Simulation summary

Calculations on the aqueous cleavage of the Si-O bond of Si(OH)2-O in the ring Si(OH)2O(Si(OH)2O) (a cluster model of strained SiO2) by acid hydrolysis with H3O⁺ (3 further explicit waters, etchant at 1 mol/L, an alternative to the lowest path found, associative path) with ωB97M-V/C-PCM//B3LYP-D4 (remark: this method missed its lab check; probably too high, as the hydronium must stay beside the bond) yield a Gibbs free energy of activation ΔG‡ at 25 °C for the greatest climb from the reactants or any previously reached minimum of 72.9 kJ/mol.

Calculations on an Er-on-In substitution in InAs (indium monoarsenide) (electrically neutral) with PBEsol (partly with r2SCAN force constants) + T-matrix and Boltzmann transport (remark: the same calculation in r2SCAN missed its lab check; the host's gap nearly or wholly closes in this functional) yield a concentration of defects at which the phonon thermal conductivity at room temperature falls by 10% of 6e+18 cm^-3 and a concentration of defects at which the phonon thermal conductivity at room temperature falls by 50% of 1.3e+20 cm^-3.

With HSE06 on r2SCAN geometries, we obtain for an In atom (bonded to 6 O; 2.56 Å from the defect) at interstitial H (charge +1; as a hydroxyl; nearest metals Zn at 2.4 Å, Ga at 2.5 Å, Ga at 2.5 Å, In at 2.6 Å and In at 3.0 Å) in amorphous InGaZnO4 of low density (5.53 g/cm³) (remark: such values missed their lab check, which had only other elements; a learned potential made the glass) a ¹¹⁵In C_Q of 250 MHz.

With TASK on r2SCAN geometries, we obtain for Sr-doped ZnO (P63mc, 2.78% of Zn sites substituted, 1.2×10²¹ cm⁻³) (periodic array of neutral dopants, at the undoped r2SCAN lattice, no spin-orbit coupling) (remark: not checked against measurements) a number of delocalized host-band carriers per dopant atom of 0.00.